Computed values

formula & symmetry & case & theory & remark & result \\
\hline
Na2Mg3F8 & Cmcm, #63 & - & the Bethe-Salpeter equation for an X-ray absorption spectrum (on r2SCAN's bands) & at one of F's 6 sites & BSE-calculated cross-section σ at the first peak of the fluorine K-edge NEXAFS spectrum 1.23 Mb \\
Na2HgSiTe4 & I-4 & - & r2SCAN & - & crystal density 4.59 g/cm3; signed distance to the hull of all other phases (positive above) 39 meV/atom; cohesive energy per atom 2.57 eV per atom \\
SnTa2O6 & C2/c, #15 & - & DD-r2SCANH with spin-orbit coupling & - & DD-r2SCANH minimum direct gap minus fundamental gap 0.02 eV \\
Rb5Bi2Sb2 & C2/m, #12 & - & r2SCAN+rVV10 & - & bulk modulus B 15 GPa \\
TaI4 & C2/m & (001) surface & r2SCAN+rVV10 & - & specific surface energy 0.15 J/m^2 \\
ordered Mg0.75Cd0.25Rh & R-3m, #166 & (01-18) surface & r2SCAN & - & E_vac − EF 4.39 eV \\
monoclinic copper germanium sulfide & - & - & a fit to the RPA's screening (on r2SCAN's bands) & - & range-separation parameter μ 1.28 Å⁻¹ \\
Cu2HgSiTeS3 & Cm, #8 & - & perturbation theory (r2SCAN) & - & high-frequency dielectric constant used as input to AMSET 9.6 \\
Sr6Bi3O & Cmc21 & - & r2SCAN+rVV10 & - & shear modulus 11 GPa; Young's modulus (Y) 29 GPa \\
Hf5ZnSb3 & P63/mcm, #193 & - & r2SCAN+rVV10 & - & heat of formation -0.60 eV per atom \\
Bi5Ru2O12 & C2/m & - & r2SCAN & with spin-orbit coupling & signed distance to the hull of all other phases (positive above) 34 meV/atom \\
HfGeTe & P4/nmm & - & r2SCAN, for the best-conducting or the mean polarisation & above a zero of ε1 at 0.98 eV that is too damped to count & lowest plasmon energy for the electric field along the most conductive direction or averaged over directions 18.61 eV \\